First-principles data

ωB97M-V/SMD//B3LYP-D4 run on the first transition state in the aqueous cleavage of the Hf-O bond of Hf(OH)3-OSi(OH)3 (a cluster model of a silicate of Hf) by HCl, 3 further explicit waters, etchant at 1 mol/L, its parts already together, a path on which the metal first binds the new group; at this point: Hf-Cl forms finished: Wiberg index of the developing Hf···Cl bond = 0.20